Computed values

1. intermetallic LaPd2Al2 [I4/mmm, No. 139]: r²SCAN net moment 0.00 μB/atom
2. lithium aluminum vanadium oxide (Li5Al3V2O10) [P1, No. 1]: r²SCAN+U net moment 0.00 μB/atom
3. Ce2Rh3Ga [R-3m]: r²SCAN net moment 0.24 μB/atom
4. intermetallic RhPtAg2Zn4 [P4/mmm, No. 123]: r²SCAN+rVV10 net moment 0.00 μB/atom
5. Li8SnSi [R-3m]: r²SCAN net moment 0.00 μB/atom
6. FeCoB [Fmmm]: PBE net moment 0.99 μB/atom
7. KNaMn2O4 [C2/m]: r²SCAN+U+rVV10 net moment 0.00 μB/atom
8. NdZrAs [P4/nmm]: r²SCAN (remark: 4f moments left out) net moment 0.18 μB/atom
9. Ba2MnO2(BO3) [Ima2, No. 46]: r²SCAN+U+rVV10 (remark: the magnetic order is undecided) net moment 0.44 μB/atom
10. potassium copper arsenide (KCu4As2) [R-3m, No. 166]: r²SCAN+rVV10 net moment 0.00 μB/atom
11. formic acid (CH2O2): r²SCAN+rVV10 net moment 0.00 μB/atom
12. RbXeF5 [Cmc2_1, No. 36]: r²SCAN net moment 0.00 μB/atom